With PBEsol, we obtain for RhPtAgAl in F-43m (at 10 gigapascals) a theoretical band gap of 0.00 eV.
Calculations on Rb6H4ClF in C2/m (on the lattice of K6H4ClF) with HSE06 yield a theoretical band gap of 4.43 eV.